## Os/Ti(0001) (single adatom)
PBEsol results
remark: the program warned about an electronic state
distance to the nearest Ti atom (at its lowest site): 2.31 Å
height above the clean surface's outermost atom (at its lowest site): 1.55 Å
magnitude of its Hirshfeld spin moment (at its lowest site): 0.00 μB